According to r2SCAN, vacancy-mediated migration of Mo in nickel monoaluminide (space group Pm-3m, cubic) (on the Al sublattice, in a pair with one Al vacancy) (remark: not checked against measurements; activation energies built on it missed their lab check) has a migration energy for three-dimensional diffusion of 2.23 eV and a highest transition-state energy among the impurity hops, referenced to the ground-state impurity–vacancy complex of 2.23 eV.